crystal	functional	result
Ge jump along the O-Si⁴⁺-O unit at site 13, with Si-O-Si angles of 131° and 150°, in model A of the Si(110)/SiO2 interface strained by -0.1%	PET-MAD (a learned potential)	ΔE_f referenced to the same atom in the Si crystal 4.14 eV; migration energy 2.87 eV
carbon diffusing via Si⁰–Si³⁺–O at the SiO2/Si(110) interface strained by -4.0% (model A, entry 8: d(Si–Si) = 2.34 Å, ∠Si–O–Si = 134°)	PET-MAD (a learned potential)	ΔE_f referenced to the same atom in the Si crystal 0.453 eV; hop reaction energy (E_FS − E_IS) 4.09 eV
phosphorus diffusion via the O–Si⁴⁺–O path around site 30 (∠Si–O–Si = 156° and 147°) in Si(110)/SiO2 interface model C	PET-MAD (a learned potential)	ΔE_f referenced to the same atom in the Si crystal 4.47 eV; hop reaction energy (E_FS − E_IS) 0.505 eV
Si hopping along Si²⁺-O-Si³⁺ at a Si(001)/SiO2 interface, model A (across 18: Si-O-Si 144°)	PET-MAD (a learned potential)	ΔE_f referenced to the same atom in the Si crystal 4.16 eV; hop reaction energy (E_FS − E_IS) 0.393 eV
Si migration along the O–Sn–O path (Sn replacing Si⁴⁺) at the Si(110)/SiO2 interface (model D, around site 18, Si–O–Si angles of 130° and 127°)	PET-MAD (a learned potential)	ΔE_f referenced to the same atom in the Si crystal 1.79 eV; hop reaction energy (E_FS − E_IS) 0.504 eV
arsenic diffusion along the Si²⁺–O–Si⁴⁺ bridge (across site 5, ∠Si–O–Si = 130°) in Si(111)/SiO2 interface model A strained by +0.4%	HSE06 (CP2K, on a learned potential's structure)	ΔE_f referenced to the same atom in the Si crystal 2.58 eV; hop reaction energy (E_FS − E_IS) -0.131 eV
Ge hopping along Si¹⁺-C(for O)-Si⁴⁺ at a Si(110)/SiO2 interface, model D (across 8: Si-O-Si 128°)	PET-MAD (a learned potential)	ΔE_f referenced to the same atom in the Si crystal 1.28 eV; migration energy 1.08 eV
Pb hopping along Si⁰-Si³⁺-O at a Si(110)/SiO2 interface, model A (entry 8: Si-Si 2.34 Å, Si-O-Si 134°) at +4.0% strain	PET-MAD (a learned potential)	ΔE_f referenced to the same atom in the Si crystal 3.82 eV; hop reaction energy (E_FS − E_IS) -2.21 eV
O hopping along O-Si⁴⁺-O in amorphous SiO2, model E (around 38: Si-O-Si 123° and 116°)	r²SCAN (CP2K, relaxed)	ΔE_f referenced to the same atom in the Si crystal 3.94 eV; hop reaction energy (E_FS − E_IS) 0.541 eV
single Ar hop via Si⁰-Si²⁺-O (Si(001)/SiO2 interface, model A, entry #15, r(Si-Si) = 2.34 Å, θ(Si-O-Si) = 138°)	PET-MAD (a learned potential)	ΔE_f referenced to the same atom in the Si crystal -1.29 eV; migration energy 0.285 eV